DFT results

HfSH2 in R3m by PBEsol0 => calculated E_g 1.57 eV